{"formula": "SrAs2O6", "sg": "No. 162", "case": "pressure: 4 GPa", "xc": "LDA", "lowest optical phonon at the zone centre (negative if imaginary) [cm⁻¹]": 147.0}
{"formula": "Pd2Co5Pt", "sg": "No. 156", "xc": "r²SCAN", "computed band gap [eV]": 0.00}